| Crystal | Symmetry | Case | Functional | Density of states within about 0.2 eV of the Fermi level [states/eV per atom] | Energy relative to the unstrained cell [meV/atom] | Shear stress [GPa] |
|---|---|---|---|---|---|---|
| monoclinic palladium nickel telluride (PdNiTe$_{4}$) | P2/m | +0.75% [010]/[100] shear strain | PBE+D3(BJ) | 0.486 | 0.151 | 0.276 |